First-principles data

Si–O bond cleavage in SiF<sub>3</sub>-OSiH<sub>3</sub> (a cluster model of SiO<sub>2</sub>) by H<sub>3</sub>PO<sub>4</sub> in aqueous solution, 6 additional explicit H₂O, etchant at 1 mol L⁻¹, associative reaction path by ωB97M-V/C-PCM//B3LYP-D4 (remark: this method missed its lab check) -> G<sub>rel</sub> of the reactant complex (RC) at 25 °C, with the infinitely separated reactants set to zero 52.5 kJ mol⁻¹, ΔG of TS1 for Si-O bond formation at 25 °C with respect to the separate reactants 58.5 kJ mol⁻¹, relative free energy ΔG of the adduct IM1 at 25 °C (separated reactants taken as zero) 27.7 kJ mol⁻¹, relative free energy of TS2 at 25 °C (Si-O bond formation, separated reactants taken as zero) 37.7 kJ mol⁻¹, relative free energy at 25 °C of the adduct formed as the second intermediate, with the sum of the isolated reactants set to zero 11.7 kJ mol⁻¹, Gibbs free energy of TS3 (3 H transfers) relative to the separated reactants at 25 °C 36.0 kJ mol⁻¹